First-principles data

La₅ScAg₄ (space group P4/mmm, #123) by r2SCAN -> absorption of a small sphere in water (400 to 700 nm) 24 μm²/μm³, absorption of a small sphere in water (700 to 1350 nm) 6.4 μm²/μm³
ScRu₂Ga (space group Fm-3m, #225) by r2SCAN -> absorption of a small sphere in water (400 to 700 nm) 19 μm²/μm³, absorption of a small sphere in water (700 to 1350 nm) 5.1 μm²/μm³